Simulation summary

HSE06 run on orthorhombic Co2Si (dicobalt silicide) (No. 62), (1 1 0) surface plane, 7.3 Å film finished: WF = 4.50 eV